Within r2SCAN ΔSCF on r2SCAN+rVV10 geometries, an N atom (in C2H6N; bonded to 2 C, and to 2 Ru of the surface) of reacted Ta(NMe2)5 (split into C8H24N4Ta (on Ru) and C2H6N (on Ru)) on bare Ru(0001) (coverage 0.99 per nm²) (remark: its lab check passed, but had no case like this; other products may be lower) is found to have a N 1s binding energy (referenced to the Fermi level, calibrated to one measured line) of 398.52 eV.

Within r2SCAN (VASP), C on Ga's site at the extrinsic stacking fault on (111) in gallium arsenide (F$\bar{4}$3m) (charge +1) is found to have a Bader charge of C at the site nearest the fault plane of -0.8 e, a closest carbon–arsenic contact at the position nearest the plane of the fault of 2.114 angstrom, an off-center displacement of C at the site closest to the fault plane of 0.00 angstrom, a Bader charge of C far from the fault of -0.8 e, a shortest C–As bond length far from the fault of 2.117 angstrom and a distance of the C atom from its ideal site in the bulk-like region far from the fault of 0.00 angstrom.

Within DFT (r2SCAN), polar orthorhombic (Pca21) HfO2 with In on 12.5% of the cation sites and compensating vacancies on 3.12% of the O sites (stress-free, one quasi-random Hf28In4O62 cell, uniform polarization reversal through the tetragonal structure) (remark: the same calculation in r2SCAN+rVV10 missed its lab check; the tetragonal structure is no minimum here, so the path may pass by others; real films switch at far lower fields) is found to have an intrinsic coercive field for forward switching, from the steepest slope of the energy path of 14.3 MV/cm and an ideal coercive field from the steepest point of the switching energy profile, backward of 8.2 MV/cm.

Ta on Si's site in zinc-blende SiGe (F-43m) (an ordered alloy, in its lowest form at each charge) was studied in DD-r2SCAN (remark: one charge would lose its carrier to a band; not checked against measurements), where its E(0/+) - E$_{VBM}$ equals -0.13 eV, its pressure coefficient of the (+1/0) transition level relative to the valence band maximum equals 81 meV/GPa and its pressure coefficient of E$_C$ − ε(+1/0) equals -98 meV/GPa.

A silicon atom occupying a zirconium lattice site in HZO (Cmmm) (in the growth that favours it most, with chemical potentials relative to the elements of -7.11 eV for Si and -9.04 eV for Zr) was studied in r2SCAN with HSE06 band edges + a polaron self-interaction correction (remark: the host itself is unstable; the chemical potentials are unsure; not checked against measurements), where its formation energy at the VBM for charge state +1 equals 1.30 eV.

Within r2SCAN+rVV10, (Y_Hf, V_O) defect pair at the 180° domain wall parallel to (100) in the polar orthorhombic Pca2₁ phase of HfO$_2$ (with the tetragonal pattern reversed and the polar layers in register, charge +1, defect at (0, 0, 0) and (0.25, -0.25, 0.25) of the non-polar parent's cell, 3-fold O site, one defect per 51 Å² of wall, wall moving with oxygen crossing the cation plane) (remark: not checked against measurements) is found to have a barrier to domain-wall motion in the defect-free reference, same wall area of 0.097 eV.

Within B3LYP-D4/C-PCM, aqueous Ge-H bond hydrolysis in GeH(GeH$_3$)$_2$-H (a Ge model cluster) (6 further explicit waters, in pure water, direct path with no adduct) (remark: this method missed its lab check; ωB97M-V's barriers for Ge and SiGe are far above those from measured etch rates) is found to have a ΔG(lower → upper point) at T = 25 °C using the barrier-determining pair from ωB97M-V of 184.0 kJ/mol.

the reactant complex of the gas-phase silylation MoCl4 + Si2H6 → Mo(SiH3)Cl3 + SiH3Cl (triplet) was studied in r2SCAN-D4//ωB97X-D3(BJ) (remark: not checked against measurements), where its relative enthalpy ΔH at 298 K (isolated reactants taken as zero) equals -9.1 kJ/mol.

Within optB88-vdW//rev-vdW-DF2, CH$_3$C(CH$_2$)N* decomposition to CH$_3$CCH$_2$* + N* on the N termination of ε-TaN(10$\bar{1}$1) (remark: the same calculation in rev-vdW-DF2 missed its lab check) is found to have an E$_a$ from the adsorbed reactant of 1.48 eV.

SiH$_2$ on Ir(211) was studied in rev-vdW-DF2 (remark: this method missed its lab check; some starts fell apart, so it may be short-lived), where its energy of formation from SiH$_4$(g) and H$_2$(g) equals -1.90 eV.

the oxidative addition Pt(CH$_3$)$_2$(CO)$_2$(g) + SiH$_4$(g) → PtH(SiH$_3$)(CH$_3$)$_2$(CO)$_2$(g) was studied in r2SCAN-D4//ωB97X-D3(BJ) (remark: the same calculation in ωB97M-V missed its lab check on transition metals' reaction enthalpies), where its enthalpy of reaction at 298 K equals 26.7 kJ/mol.

Within transition-state theory on HSE06-D3(BJ)//r2SCAN+rVV10, the reaction Mo(cht)(CO)2* + H2 → Mo(cht)(CO)2(H2) (which leaves the surface) on Mo(cht)(CO)$_2$* on a-Si$_3$N$_4$ (4.3 NH$_2$ and 4.3 NH per nm²), formed via Mo(cht)(CO)$_3$ → Mo(cht)(CO)$_2$* + CO (1.16 nm² cell, gas at 10 Pa) (remark: not checked against measurements; a lower path may exist; its edge-sharing tetrahedra may be unusually reactive; one patch of a glass that a learned potential made; the slab has a lower form) is found to have a k$_B$ T² d ln k/dT for the reaction from the adsorbed state at 250 °C of 1.05 eV, a log10 of the rate constant from the adsorbed state in s⁻¹ at 250 °C of 1.8, a log10 of the reverse rate constant in s⁻¹ at 250 °C of 8.8 and a log10 of the fraction of impinging molecules that react at 250 °C of -11.2.